Simulation summary

DFT (PBEsol) run on Ba₂Fe₂OSe₂H₂ (I4/mmm) finished: lowest Γ-point phonon frequency excluding acoustic modes (imaginary reported as negative) = 69.64 cm^-1
DFT-LDA run on Fe₄PtPdNi₂ (Cmmm) finished: lowest Γ-point phonon frequency excluding acoustic modes (imaginary reported as negative) = 126.8 cm^-1
MACE-MPA-0 (machine-learned potential) run on Cu2ZnSnS3Se (Cc) finished: lowest Γ-point phonon frequency excluding acoustic modes (imaginary reported as negative) = 47.30 cm^-1
DFT (PBEsol) run on K₂LiBi (Cmcm) finished: lowest Γ-point phonon frequency excluding acoustic modes (imaginary reported as negative) = 44.90 cm^-1